Calculated properties

ordered Ge$_{0.25}$Si$_{0.75}$ (P$\bar{4}$m2), Co$_\text{Si}$, chemically ordered alloy, 1c position with a first shell of 4 Si at a mean radius of 2.36 Å
functional: HSE06
remark: less sure for a partly filled d or f shell; a charge may not be stable; this method missed its lab check
transition level ε(+/0) measured from the VBM: 0.06 eV
transition level ε(+/0) measured down from the CBM: 0.87 eV
transition level ε(-/2-) measured from the VBM: 0.72 eV
transition level ε(-/2-) measured down from the CBM: 0.21 eV

zincblende gallium(III) arsenide (F$\bar{4}$3m), Va$_\text{Ga}$, spin magnetic moments of 3 and 2 μB in charge states 0 and -1, respectively
functional: HISS
remark: the spin is unsure; this method missed its lab check
transition level ε(0/-) measured from the VBM: 0.39 eV
transition level ε(0/-) measured down from the CBM: 1.32 eV

alpha-quartz silicon dioxide, Mg$_\text{i}$
functional: G0W0 from r2SCAN + r2SCAN relaxation energies
remark: a lower state may be missing; an unsure finite-size correction; the host's gap may be too narrow; the carriers probably lie mostly on the host's atoms; not converged with the cell's size; not checked against measurements
transition level ε(2+/0) measured from the VBM: 6.53 eV

β-silicon carbide, Cd$_\text{Si}$
functional: r2SCAN with HSE06 band edges
transition level ε(0/-) measured from the VBM: 1.26 eV
transition level ε(0/-) measured down from the CBM: 0.97 eV
transition level ε(-/2-) measured from the VBM: 1.70 eV
transition level ε(-/2-) measured down from the CBM: 0.52 eV